Calculated properties

HSE06 predicts that Sr2AgO2Br [R-3m] has a calculated maximum bandgap in the neighbourhood of the Fermi energy of 4.227 eV and a calculated highest occupied to lowest unoccupied eigenvalue gap of 4.227 eV. HSE06 gives the (110) surface plane of Nb3In [P4/mmm] (12.0 Å slab) a calculated band gap Eg of 0.00 eV. Experimentally, bulk Nb3In (Pm-3n) has a band gap of 0 eV (a metal, no gap). PET-OMat-S (machine-learned potential) predicts that a neutral Hg antisite on the Cd site (HgCd) (site 7 of 7) in ordered Cd0.875Hg0.125S [P3m1] (48-atom cell, chemical potentials of the pure elements) has a formation enthalpy of 1.06 eV. HSE06 gives the (10-10) surface of Mg2Ga [R32] (6.2 Å film) (remark: doubtful: it includes the strain energy of another functional's geometry) a surface energy of 0.71 J m-2. BEEF-vdW gives Ni2RhAl4 [I4/mmm] a calculated band gap Eg of 0.00 eV. PBEsol gives the (110) surface plane of VRhNiZn [P4mm] (3.8 Å slab) a surface energy of 2.31 J m-2. MS-PBEl gives a neutral Fe-site vacancy (VFe) (4-fold site) in Fe5Al3B2 [P4/mbm] (40-atom cell, chemical potentials of the pure elements) (remark: doubtful: it includes the strain energy of another functional's geometry) a formation enthalpy of 1.64 eV. PBEsol predicts that Sn incorporated on the Ge sublattice (SnGe) in Mn3GeC [Pm-3m] (sublattice concentration 1/7) has a unit-cell edge length a of 3.757 Å, an average distance from the dopant site to its 12 nearest neighbors of 2.710 Å and a volume change per atom of 1.134 %.